First-principles data

| formula | system | theory | remark | result |
|---|---|---|---|---|
| an adlayer of atomic F on Al/Co-terminated CoAl(110) | 0.91 nm² cell | RPBE//rev-vdW-DF2 | not checked against measurements; the surface itself rearranges; the program warned about an electronic state | adlayer formation energy per adsorbate at 11.0/nm², with gas-phase F2 as the reference state -3.28 eV |
| an adlayer of atomic Br on Si-terminated C49-TiSi2(021) (axes a < c < b) | 1.36 nm² cell | rev-vdW-DF2 | not checked against measurements; at best metastable in rev-vdW-DF2; may be far too high, as forms that rebuild the surface were set aside | adlayer formation energy per adsorbate at 11.1/nm², with gas-phase Br2 as the reference state -1.33 eV |
| an adlayer of CH3O on Cu(111) | 0.9 nm² cell | r2SCAN+rVV10//rev-vdW-DF2 | - | mean energy of formation per adspecies at a surface density of 1.1 nm⁻², relative to CH4(g), H2O(g) and H2(g) 0.75 eV; mean energy of formation per adspecies at a surface density of 3.3 nm⁻², relative to CH4(g), H2O(g) and H2(g) 0.81 eV; mean energy of formation per adspecies at a surface density of 4.4 nm⁻², relative to CH4(g), H2O(g) and H2(g) 0.83 eV; mean energy of formation per adspecies at a surface density of 5.5 nm⁻², relative to CH4(g), H2O(g) and H2(g) 0.87 eV; mean energy of formation per adspecies at a surface density of 6.7 nm⁻², relative to CH4(g), H2O(g) and H2(g) 0.90 eV; mean energy of formation per adspecies at a surface density of 7.8 nm⁻², relative to CH4(g), H2O(g) and H2(g) 0.94 eV |
| Al-terminated RuAl(100) with an adlayer of Ru atoms | cell cross-section 1.07 nm^2 | optB88-vdW//rev-vdW-DF2 | not checked against measurements; lies above a mixture of thinner and denser layers in rev-vdW-DF2 | adsorbate formation energy averaged over the layer, 3.7 nm⁻², taking Ru(s) as the zero of energy for Ru 1.15 eV; adsorbate formation energy averaged over the layer, 5.6 nm⁻², taking Ru(s) as the zero of energy for Ru 1.07 eV; adsorbate formation energy averaged over the layer, 7.4 nm⁻², taking Ru(s) as the zero of energy for Ru 1.00 eV; adsorbate formation energy averaged over the layer, 9.3 nm⁻², taking Ru(s) as the zero of energy for Ru 0.91 eV; adsorbate formation energy averaged over the layer, 14.9 nm⁻², taking Ru(s) as the zero of energy for Ru 0.66 eV; adsorbate formation energy averaged over the layer, 18.6 nm⁻², taking Ru(s) as the zero of energy for Ru 0.56 eV |
| an adlayer of NH2 on Rh(211) | 1.07 nm² cell | rev-vdW-DF2 | the surface itself rearranges | average formation energy per adsorbate at a coverage of 15.0 nm⁻², relative to gas-phase NH3 and H2 0.13 eV |
| CHC adlayer on Si-terminated MnP-type RhSi(011) (b < a < c) | cell cross-section 1.58 nm^2 | RPBE//rev-vdW-DF2 | not checked against measurements; the surface itself rearranges | average formation energy per adsorbate at a coverage of 6.3 nm⁻², relative to gas-phase CH4 and H2 4.31 eV; average formation energy per adsorbate at a coverage of 10.7 nm⁻², relative to gas-phase CH4 and H2 4.66 eV |
| adsorbate layer of CHC on Al3Ti(110) with Al termination | cell cross-section 1.4 nm^2 | r2SCAN+rVV10//rev-vdW-DF2 | not checked against measurements; the surface itself rearranges; at best metastable in rev-vdW-DF2; may be far too high, as forms that rebuild the surface were set aside | average formation energy per adsorbate at a coverage of 12.9 nm⁻², relative to gas-phase CH4 and H2 3.87 eV |
| an adlayer of CHC on Al/Rh-terminated RhAl(110) | 1.01 nm² cell | optB88-vdW//rev-vdW-DF2 | not checked against measurements | average formation energy per adsorbate at a coverage of 8.9 nm⁻², relative to gas-phase CH4 and H2 3.93 eV; average formation energy per adsorbate at a coverage of 11.9 nm⁻², relative to gas-phase CH4 and H2 4.34 eV |
| N-adsorbed IrSi(011) (Si termination, axis order b < a < c) | cell cross-section 1.57 nm^2 | RPBE//rev-vdW-DF2 | not checked against measurements; the surface itself rearranges; the thin slab's top layer has slid | adlayer formation energy per adsorbate at 10.8/nm², with gas-phase N2 as the reference state 1.10 eV |
| Si* on Si-terminated NiSi2(111) | cell cross-section 1.15 nm^2 | rev-vdW-DF2 | not checked against measurements; lies above a mixture of thinner and denser layers in rev-vdW-DF2 | average formation energy per adsorbate at a coverage of 5.2 nm⁻², relative to gas-phase SiH4 and H2 -0.03 eV; average formation energy per adsorbate at a coverage of 10.4 nm⁻², relative to gas-phase SiH4 and H2 -0.06 eV; average formation energy per adsorbate at a coverage of 13.0 nm⁻², relative to gas-phase SiH4 and H2 -0.06 eV |
| Cp adsorbates on CoSi2(111) with Si termination | cell cross-section 1.49 nm^2 | rev-vdW-DF2 | not checked against measurements; a forced packing, past saturation | average formation energy per adsorbate at a coverage of 6.1 nm⁻², relative to gas-phase CH4 and H2 6.42 eV |
| adsorbate layer of N(CH3)2 on TaSi2(10-12) with Si termination | cell cross-section 1.53 nm^2 | RPBE//rev-vdW-DF2 | not checked against measurements; the surface itself rearranges; a forced packing, past saturation | mean energy of formation per adspecies at a surface density of 6.5 nm⁻², relative to CH4(g), NH3(g) and H2(g) 3.37 eV |
| iridium (111) surface with adsorbed BH | cell cross-section 1.03 nm^2 | optB88-vdW//rev-vdW-DF2 | - | average formation energy per adsorbate at a coverage of 1.0 nm⁻², relative to gas-phase BH3 and H2 -2.07 eV; average formation energy per adsorbate at a coverage of 3.9 nm⁻², relative to gas-phase BH3 and H2 -2.06 eV; average formation energy per adsorbate at a coverage of 7.8 nm⁻², relative to gas-phase BH3 and H2 -2.03 eV; average formation energy per adsorbate at a coverage of 9.7 nm⁻², relative to gas-phase BH3 and H2 -2.01 eV; average formation energy per adsorbate at a coverage of 11.6 nm⁻², relative to gas-phase BH3 and H2 -1.97 eV; average formation energy per adsorbate at a coverage of 13.6 nm⁻², relative to gas-phase BH3 and H2 -1.95 eV |
| NH2 adsorbed on Si-terminated tetragonal WSi2(112) | cell cross-section 1.24 nm^2 | optB88-vdW//rev-vdW-DF2 | not checked against measurements | average formation energy per adsorbate at a coverage of 0.8 nm⁻², relative to gas-phase NH3 and H2 -1.11 eV |
| SiCl(ads) layer on HfSi(210) (Si-term., b < c < a) | cell cross-section 1.07 nm^2 | optB88-vdW//rev-vdW-DF2 | not checked against measurements | mean energy of formation per adspecies at a surface density of 0.9 nm⁻², relative to SiH4(g), HCl(g) and H2(g) -1.37 eV; mean energy of formation per adspecies at a surface density of 3.7 nm⁻², relative to SiH4(g), HCl(g) and H2(g) -1.41 eV; mean energy of formation per adspecies at a surface density of 4.7 nm⁻², relative to SiH4(g), HCl(g) and H2(g) -1.35 eV; mean energy of formation per adspecies at a surface density of 6.5 nm⁻², relative to SiH4(g), HCl(g) and H2(g) -1.29 eV; mean energy of formation per adspecies at a surface density of 9.4 nm⁻², relative to SiH4(g), HCl(g) and H2(g) -1.09 eV; mean energy of formation per adspecies at a surface density of 11.2 nm⁻², relative to SiH4(g), HCl(g) and H2(g) -0.86 eV |
| adsorbate layer of (CH3)3CN on Al3Ta(110) with Al termination | cell cross-section 1.86 nm^2 | r2SCAN+rVV10//rev-vdW-DF2 | not checked against measurements | mean energy of formation per adspecies at a surface density of 0.5 nm⁻², relative to CH4(g), NH3(g) and H2(g) 1.91 eV; mean energy of formation per adspecies at a surface density of 1.1 nm⁻², relative to CH4(g), NH3(g) and H2(g) 1.88 eV; mean energy of formation per adspecies at a surface density of 1.6 nm⁻², relative to CH4(g), NH3(g) and H2(g) 1.96 eV; mean energy of formation per adspecies at a surface density of 2.2 nm⁻², relative to CH4(g), NH3(g) and H2(g) 2.00 eV; mean energy of formation per adspecies at a surface density of 2.7 nm⁻², relative to CH4(g), NH3(g) and H2(g) 2.05 eV; mean energy of formation per adspecies at a surface density of 3.2 nm⁻², relative to CH4(g), NH3(g) and H2(g) 2.22 eV |